Simulation summary

- intermetallic MnCo2Pd9 [P4/mmm], on the lattice of MnCo2Ni9: PET-OMat-S (machine-learned potential) elastic stiffness constant C44 310.1 GPa, ν (Hill average) 0.366, longitudinal wave speed cL in a polycrystal 8.192 km/s, polycrystalline shear wave velocity 3.768 km/s, Debye characteristic temperature from elastic data 568.7 K
- intermetallic Fe3CoPdNi [P3m1]: PET-OMat-S (machine-learned potential) elastic stiffness constant C44 45.50 GPa, ν (Hill average) 0.367, longitudinal wave speed cL in a polycrystal 5.118 km/s, polycrystalline shear wave velocity 2.346 km/s, Debye characteristic temperature from elastic data 342.0 K